First-principles data

When orthorhombic Ru₄Ir₂MoW (Amm2) is calculated with DFT (r2SCAN) (remark: without LO-TO splitting), the top optical phonon is 241 cm-1.
We ran r²SCAN+D3(BJ) on C7H7N5O2S (P-1) (at 3 GPa) (remark: without LO-TO splitting) and found that its top optical phonon is 3592 cm-1.
We ran DFT (r2SCAN) on α-UH₂O₄ (+3% biaxial strain in the (100) plane, other dimensions held) (remark: without LO-TO splitting) and found that its top optical phonon is 3608 cm-1.
When orthorhombic Mo₉TiZr₂ (Immm) is calculated with SevenNet-l3i5 (machine-learned potential) (remark: without LO-TO splitting), the top optical phonon is 252 cm-1.
When rhombohedral Pd₄Pt₃ (R3) is calculated with EAM (force field) (remark: without LO-TO splitting), the top optical phonon is 202 cm-1.
When cubic AlInCoRh (F-43m) is calculated with DFT (r2SCAN) (remark: doubtful: the cells may be in different spin or electronic states, so their differences needn't come from the stated change; without LO-TO splitting), the top optical phonon is 266 cm-1.
We ran PET-MAD-S 1.6 (machine-learned potential) on tetragonal SnSr₄S₅ (I4/m) (remark: without LO-TO splitting) and found that its top optical phonon is 230 cm-1.
We ran DFT (PBEsol) on tetragonal TaScBa₂O₆ (P4/mmm) (-0.5% uniaxial strain along [001]) (remark: without LO-TO splitting) and found that its top optical phonon is 763 cm-1.
We ran DFT (r2SCAN) on orthorhombic LiAu₉ (Pmmm) (remark: without LO-TO splitting) and found that its top optical phonon is 309 cm-1.
When trigonal Zn₂Ag₂Sr₃As₄ (P-3m1) is calculated with PET-OMAD-S (machine-learned potential) (remark: without LO-TO splitting), the top optical phonon is 210 cm-1.
We ran MACE-MPA-0 (machine-learned potential) on rhombohedral Mn₄C₃O (R-3m) (remark: without LO-TO splitting) and found that its top optical phonon is 499 cm-1.
When cubic Ni₅U (F-43m) (+3% biaxial strain in the (111) plane) is calculated with DFT (r2SCAN) (remark: without LO-TO splitting), the top optical phonon is 391 cm-1.
We ran optPBE-vdW on trigonal In₄P₂AsSb (P3m1) (remark: without LO-TO splitting) and found that its top optical phonon is 291 cm-1.
We ran MACE-MPA-0 (machine-learned potential) on Ca3ZnTaNbO9 (P3m1) (remark: without LO-TO splitting) and found that its top optical phonon is 827 cm-1.
When tetragonal AgPd₈ (I4/mmm) is calculated with DFT (PBEsol) (remark: without LO-TO splitting), the top optical phonon is 198 cm-1.
When WMo2Ni (P4/mmm) is calculated with DFT (PBEsol) (remark: without LO-TO splitting), the top optical phonon is 270 cm-1.
We ran MACE-MPA-0 (machine-learned potential) on tetragonal AlNi₃Y₂Ge₄ (P-4m2) (remark: without LO-TO splitting) and found that its top optical phonon is 312 cm-1.
When trigonal ScMgNaI₆ (P312) is calculated with DFT (PBEsol) (remark: without LO-TO splitting), the top optical phonon is 246 cm-1.
We ran PET-OMat-S (machine-learned potential) on trigonal Hf₃Sc₂N₄ (P-3m1) (remark: without LO-TO splitting) and found that its top optical phonon is 548 cm-1.
We ran PET-OMat-S (machine-learned potential) on rhombohedral FeV₃TiZr (R3m) (remark: without LO-TO splitting) and found that its top optical phonon is 350 cm-1.
When Ag2CdSTe (P3m1) is calculated with DFT (r2SCAN) (remark: without LO-TO splitting), the top optical phonon is 267 cm-1.
When tetragonal MnCs₃O₄ (I-42m) is calculated with MACE-MPA-0+D3(BJ) (machine-learned potential) (remark: without LO-TO splitting), the top optical phonon is 777 cm-1.
When triclinic C₆Al₂Cl₁₀N₂S₄ (P-1) (at 2 GPa) is calculated with PET-OMAD-S+D3(BJ) (machine-learned potential) (remark: without LO-TO splitting), the top optical phonon is 1528 cm-1.
When monoclinic HSbTe₂ (C2/m) is calculated with PET-OMat-S+D3(BJ) (machine-learned potential) (remark: without LO-TO splitting), the top optical phonon is 1915 cm-1.